When a neutral Ir-on-Pt antisite (IrPt) (next to 6 Ir, 2 Pt and 4 Ti) in Ti2Ir3Pt3 (Pmmm) (32-site supercell, all Δμ = 0 relative to the elemental phases) is calculated with r2SCAN+SOC (remark: doubtful: it includes the strain energy of another functional's geometry), the formation energy is 0.0 eV. We ran r2SCAN+D3(BJ) on a neutral Zn monovacancy (VZn) (site 2 of 6) in BeZn6S4Te3 (Cm) (28-site supercell, all Δμ = 0 relative to the elemental phases) and found that its formation energy is 2.6 eV.